Computed values

| Compound | Symmetry | System | Method | Remark | Mean electron effective mass [electron masses] | experiment |
|---|---|---|---|---|---|---|
| KLuS2 | R-3m | at 1 GPa | DFT-PBE | - | 0.52 | - |
| NaBiTi2O6 | P4mm, No. 99 | at 8 GPa | GLLB-SC | doubtful | 0.90 | - |
| HfGeSiO6 | P2 | - | DFT-PBEsol | - | 0.69 | - |
| TiO2 | P6222 | - | DFT-PBEsol | - | 1.13 | TiO2 (anatase, I41/amd): electron mass 1 m_e (approximate) |